Simulation summary

r2SCAN+rVV10 run on shorted parallel-plate capacitor made of (0001)-oriented WZ Al0.75Sc0.25N and (111)-oriented, tantalum-terminated TaN electrodes, 8 cation monolayers, alloy ordered with zigzag chains of the minor cation, misfit taken up by straining the rocksalt TaN, atomically abrupt interfaces, no domain walls, numbering starts at the interface with negative polarization charge (remark: not checked against measurements; an electrode reconstructed) finished: polar cation–anion off-centring along the film normal in cation layer 1 = 0.54 Å, polar cation–anion off-centring along the film normal in cation layer 2 = 0.56 Å, polar cation–anion off-centring along the film normal in cation layer 3 = 0.55 Å, polar cation–anion off-centring along the film normal in cation layer 4 = 0.55 Å, polar cation–anion off-centring along the film normal in cation layer 5 = 0.55 Å, polar cation–anion off-centring along the film normal in cation layer 6 = 0.55 Å
r2SCAN+rVV10 run on a shorted capacitor of tetragonal (P4mm) BaTiO3 (001) between RuO2-ended SrRuO3(001) electrodes, 17 cation planes thick, ending in BaO, cubic perovskite SrRuO3 strained to fit the film, abrupt single-domain model, with Ca in place of all the outermost cations at its top interface, polarized toward the top interface, planes counted from the interface that the polarization points away from (remark: not checked against measurements) finished: polar cation–anion off-centring along the film normal in cation layer 1 = 0.04 Å, polar cation–anion off-centring along the film normal in cation layer 2 = 0.09 Å, polar cation–anion off-centring along the film normal in cation layer 3 = 0.08 Å, polar cation–anion off-centring along the film normal in cation layer 4 = 0.09 Å, polar cation–anion off-centring along the film normal in cation layer 5 = 0.07 Å, polar cation–anion off-centring along the film normal in cation layer 6 = 0.09 Å
r2SCAN+rVV10 run on a shorted capacitor of tetragonal (P4mm) PbTiO3 (001) between SrO-ended SrRuO3(001) electrodes, 17 cation planes thick, ending in TiO2, cubic perovskite SrRuO3 strained to fit the film, abrupt single-domain model, with Hf in place of all the outermost cations at its top interface, polarized away from the top interface, planes counted from the interface that the polarization points away from (remark: not checked against measurements) finished: polar cation–anion off-centring along the film normal in cation layer 1 = 0.45 Å, polar cation–anion off-centring along the film normal in cation layer 2 = 0.31 Å, polar cation–anion off-centring along the film normal in cation layer 3 = 0.22 Å, polar cation–anion off-centring along the film normal in cation layer 4 = 0.31 Å, polar cation–anion off-centring along the film normal in cation layer 5 = 0.23 Å, polar cation–anion off-centring along the film normal in cation layer 6 = 0.29 Å
r2SCAN+rVV10 run on zero-bias junction of FE ZrO2(111) (Pca2_1) with Mo-terminated MoN(0001) on both sides, single-domain ferroelectric 6 cation planes thick, misfit taken up by straining NiAs-type MoN, abrupt interfaces, taking P = 0 for cubic fluorite, P directed from plane 1 toward the opposite interface (remark: not checked against measurements; the film became distorted at an interface) finished: polar cation–anion off-centring along the film normal in cation layer 1 = 0.16 Å, polar cation–anion off-centring along the film normal in cation layer 2 = 0.16 Å, polar cation–anion off-centring along the film normal in cation layer 3 = 0.15 Å, polar cation–anion off-centring along the film normal in cation layer 4 = 0.15 Å, polar cation–anion off-centring along the film normal in cation layer 5 = 0.15 Å, polar cation–anion off-centring along the film normal in cation layer 6 = 0.10 Å